* orthorhombic RuNi2Cu2Al5 (Amm2): DFT-LDA density of states within about 0.4 eV of the Fermi level 0.305 states/eV per atom
* monoclinic MnCoPt2Ni2(0 0 1) slab (P2/m), d_slab = 12.7 Å: HSE06 hybrid DFT density of states within about 0.2 eV of the Fermi level 0.221 states/eV per atom, spin polarisation near the Fermi level -15.79 %, largest spin moment on one atom 4.007 μB
* tetragonal Zr4N5 (I4/m): DFT-LDA (remark: doubtful: it includes the strain energy of another functional's geometry) formation energy -1.9 eV/atom
* Ca4Pb6As6O24BrCl (P-3): r2SCAN meta-GGA formation energy -1.9 eV/atom
* TaPt2, (001)-oriented slab, thickness ~10 Å, Pd replacing the outermost Pt atoms: HSE06 hybrid DFT calculated band gap 0.0 eV
* tetragonal Ba3Pd4Au4 (I-42m), neutral nitrogen at an interstitial site, cell size N_atoms = 33: v2-sregTM (remark: doubtful: the average over energy may be far from the value at the Fermi level itself, and can even change the other way) density of states within about 0.4 eV of the Fermi level 0.259 states/eV per atom
* orthorhombic HfFeP(1 0 0) slab (Pnma), d_slab = 15.5 Å: GGA-PBEsol work function 4.8 eV
* tetragonal NbV4Pt5 (P4/mmm), iron substituting for platinum (site 3 of 3), Fe doping level: 20%: HSE06 hybrid DFT density of states within about 0.4 eV of the Fermi level 0.518 states/eV per atom
* stannite-type Cu2ZnSnS4: r2SCAN meta-GGA shear modulus (Hill average) 31.64 GPa, Young's modulus (Hill average) 83.46 GPa, elastic constant C11 102.0 GPa, elastic constant C12 66.00 GPa, elastic constant C13 63.40 GPa, elastic constant C33 102.6 GPa
* antifluorite Li2Te: r2SCAN meta-GGA calculated band gap 2.9 eV
* hexagonal BaPd2Ge (P6_3/mmc): mBEEF density of states within about 0.4 eV of the Fermi level 0.523 states/eV per atom
* Ag4CuIn (P4/mmm): GGA-PBEsol lowest optical phonon at the zone centre (negative if imaginary) 57.38 cm⁻¹